Calculated properties

one-shot HSE06 on r2SCAN+rVV10 orbitals and geometries run on free-standing (001) slab of polar orthorhombic (Pca21) Hf0.5Zr0.5O2 with 6 cation layers, polar axis along c, alternating Hf/Zr layers, uptake of 1 H2O per 26 Å² on each face, face polarity labels taken from the as-cut slab (remark: not checked against measurements; the film left that phase as it relaxed, and what it became depends on the search; sensitive to the arrangement of H; the k-mesh can miss a band edge) finished: electron affinity of the positive polar surface = 1.75 eV, E_ea (negatively polarised face) = 2.15 eV
HSE06 on r2SCAN+rVV10 geometries run on a free-standing (111) film of 3 cation layers cut from polar orthorhombic (Pca21) HfO2, polar axis c, with 4 × (O replaced by 2 F) on each face per 45 Å² cell (remark: not checked against measurements; it may have no barrier to the lower form; only metastable; the k-mesh can miss a band edge) finished: χ (bulk CBM, P⁺ surface) = 4.10 eV, electron affinity χ of the negatively poled surface, referenced to the bulk conduction band minimum = 4.81 eV
one-shot HSE06 on r2SCAN+rVV10 orbitals and geometries run on free-standing (011) slab of polar orthorhombic (Pca21) ZrO2 with 8 cation layers, bare slab, polar direction along c (remark: not checked against measurements; it may have no barrier to the lower form; only metastable; the k-mesh can miss a band edge) finished: χ (bulk CBM, P⁺ surface) = 0.48 eV, electron affinity χ of the negatively poled surface, referenced to the bulk conduction band minimum = 2.19 eV
one-shot HSE06 on r2SCAN+rVV10 orbitals and geometries run on a free-standing (100) film of 6 cation layers cut from rutile (P42/mnm) TiO2, 2×2 cell, with 1 × (O replaced by 2 Cl) on each face per 54 Å² cell (remark: not checked against measurements; one-shot gaps come out too wide in this compound; the k-mesh can miss a band edge) finished: mean electron affinity χ of the two faces, referenced to the bulk conduction band minimum = 4.92 eV